Computed values

With r2SCAN+rVV10, we obtain for RuO4 adsorbed on a full inhibitor layer of butanal (bound by butanal → C4H8O*; 0.9 per nm²) on amorphous Si<sub>3</sub>N<sub>4</sub> with surface densities of 4.3 NH<sub>2</sub> and 4.3 NH per nm² (1.16 nm² supercell) (remark: one patch of a glass that a learned potential made; the slab has a lower form) a nearest-neighbour distance from the molecule's O to surface H of 2.15 Å, a z-position of the precursor Ru relative to the top heavy atom of the undisturbed layer of -3.3 Å and a net molecular charge in the adsorbed state (Bader partitioning) of -0.27 e.